crystal; space group; theory; compression modulus [GPa]
Ba3Zn2NiO6; C2; rigid-ion Morse (force field); 76